Simulation summary

When cubic CrAg₃Se₄ (P-43m, cubic) is calculated with r2SCAN+rVV10, the magnetization is 0.062 T and the spin polarization of the density of states at the Fermi level is 47 %.
We ran r2SCAN on cubic GaF₃ (Fd-3m, cubic) and found that its gallium electric field gradient (Vzz) is -0.90 ×10²¹ V/m², its η of the EFG at Ga is 0.00, its Ga quadrupolar coupling magnitude is 3.71 MHz, its highest pure quadrupole resonance frequency of gallium is 1.86 MHz, its fluorine electric field gradient (Vzz) is 14.1 ×10²¹ V/m² and its η of the EFG at F is 0.28.
We ran r2SCAN on cubic Zr₃MgC (Pm-3m, cubic) and found that its volume per atom is 19.4 Å^3/atom.
When tetragonal CuFeLaSi₂ (I-4m2, tetragonal) is calculated with r2SCAN, the lanthanum electric field gradient (Vzz) is -1.35 ×10²¹ V/m², the η of the EFG at La is 0.37, the La quadrupolar coupling magnitude is 6.75 MHz, the highest pure quadrupole resonance frequency of lanthanum is 1.43 MHz, the iron electric field gradient (Vzz) is 1.24 ×10²¹ V/m² and the η of the EFG at Fe is 0.83.
We ran r2SCAN on orthorhombic AgCuBa₂ (Amm2, orthorhombic) and found that its hyperbolic bandwidth is 0.00 eV and its mean imaginary part of the interband dielectric function from 800 to 2500 nm is 25.
We ran r2SCAN on orthorhombic FeMoSc (Imma, orthorhombic) and found that its C11 is 266 GPa, its C12 is 89.7 GPa, its C13 is 105 GPa, its C22 is 171 GPa, its C23 is 91.6 GPa and its C33 is 179 GPa.
We ran r2SCAN on monoclinic V₂ZrLi₃Se₆ (C2/m, monoclinic) and found that its nearest-neighbour bond length d(V–Se) is 2.57 Å, its nearest-neighbour bond length d(Li–Se) is 2.67 Å and its nearest-neighbour bond length d(Zr–Se) is 2.67 Å.
When rhombohedral SrB₂TeO₆ (R-3, rhombohedral) is calculated with r2SCAN, the valence-band separation Ev1 − Ev2 is 1.59 eV.
When cubic Cr₄AlTe₈ (F-43m, cubic) is calculated with r2SCAN+rVV10, the DOS at EF with SOC is 0.30 per eV per atom.
When ZnSnO2 (C2/m) is calculated with r2SCAN, the B0 is 48 GPa.
We ran r2SCAN+rVV10 on Ba2CdO2I2 (C2/m) and found that its mean Bader basin volume V_Bader of Ba is 26.5 Å^3, its mean Bader basin volume V_Bader of Cd is 19.4 Å^3, its mean Bader basin volume V_Bader of O is 16.5 Å^3 and its mean Bader basin volume V_Bader of I is 46.1 Å^3.
When AgPd(CO3)2 (P-1) is calculated with r2SCAN shifted to the HSE06 gap, the long-wavelength index of refraction is 2.42, the ion-clamped dielectric constant is 5.87, the real refractive index (589 nm) is 3.63, the long-wavelength refractive-index anisotropy is 0.417, the double refraction for 589 nm light is 0.776 and the absorption threshold for vertical transitions at α = 1 μm⁻¹ is 1.91 eV.
When monoclinic Bi₃AsSe₃ (P2₁/m, monoclinic) is calculated with HSE06, the calculated VBM–CBM gap is 0.68 eV.
When LaYAgZn (F-43m) is calculated with r2SCAN, the volume per atom is 25.4 Å^3/atom.
We ran r2SCAN on TlBa2LaCu2O7 (Pmm2) and found that its electron effective mass along [100] is 0.61 m_0 and its me* along c is 0.66 m_0.
We ran r2SCAN on tetragonal SnIn₃La₁₂ (P4/mmm, tetragonal) and found that its dNN(La–La) is 3.56 Å, its nearest-neighbour bond length d(La–Sn) is 3.56 Å and its nearest-neighbour bond length d(La–In) is 3.59 Å.